Hf2 Nb1 S10 Zr2 [P3m1, #156], Va_Hf^0 (site 2 of 2), 45-atom cell
functional: optB88-vdW
remark: doubtful: the cells may differ in a second way, such as a distortion that only some of them made, so their differences needn't come from the stated change
near-Fermi-level density of states (DOS, window half-width ≈ 0.4 eV): 0.144 states/eV per atom